First-principles data

Task: estimate the PBEsol result for NaNbF₃ (Imma, No. 74) (remark: without LO-TO splitting).
Answer: highest zone-center phonon 512 cm⁻¹

Q: What does rVV10 give for MnIrO₄ (P2₁, No. 4) (remark: without LO-TO splitting)?
A: The highest zone-center phonon is 542 cm⁻¹.

Task: estimate the MACE-MPA-0 (machine-learned potential) result for LaIr2Zn2 (I4/mmm) (remark: without LO-TO splitting).
Answer: highest zone-center phonon 167 cm⁻¹

Q: What does PBEsol give for MgCd₂HgTe₄ (P3m1, No. 156) (remark: without LO-TO splitting)?
A: The highest zone-center phonon is 254 cm⁻¹.

Q: What does PET-MAD-S 1.6 (machine-learned potential) give for Na2CdGeS4 (I-42m) (remark: without LO-TO splitting)?
A: The highest zone-center phonon is 379 cm⁻¹.

Task: estimate the PBEsol result for Sc4PtCo2Ga (R-3m) (remark: without LO-TO splitting).
Answer: highest zone-center phonon 264 cm⁻¹

Q: What does r2SCAN+D3(BJ) give for SbO2IF8 (P21/c) (at 8 GPa) (remark: without LO-TO splitting)?
A: The highest zone-center phonon is 880 cm⁻¹.

Q: What does SevenNet-l3i5 (machine-learned potential) give for WAu4 (I4/mmm) (remark: doubtful: it relaxed to a cell whose proportions differ from the given one's by over 8%; without LO-TO splitting)?
A: The highest zone-center phonon is 133 cm⁻¹.